Q: What does HSE give for IrNa2N [P-3m1]?
A: The theoretical bandgap is 0.00 eV.

Q: What does HSE give for Ca2MgScAlSiO8 [P21/m]?
A: The theoretical bandgap is 6.39 eV.

Q: What does HSE give for ZrSiBr2F6 [P-421m]?
A: The theoretical bandgap is 3.31 eV.

Q: What does HSEsol give for YAuO2 [R-3m]?
A: The theoretical bandgap is 3.44 eV.

Q: What does r²SCAN+rVV10 give for GeSi4H2Br [C2/m]?
A: The theoretical bandgap is 1.33 eV.

Q: What does DD-RSH-CAM with spin-orbit coupling give for gahnite (Al2ZnO4)?
A: The theoretical bandgap is 7.99 eV.

Task: estimate the HSE result for AgZn2AlTe4 [I-42m].
Answer: theoretical bandgap 2.01 eV

Q: What does HSE give for Al4CuBiAg2O12 [Pmmm]?
A: The theoretical bandgap is 1.96 eV.